{"compound": "Ni3ZnB2 (nickel zinc boride)", "space_group": "#180", "method": "DFT (r2SCAN)", "calculated density [g/cm3]": 7.64, "energy relative to the most stable decomposition products [meV/atom]": 44, "atomization energy per atom [eV/atom]": 4.88, "DOS(E_F) [per eV per atom]": 0.23}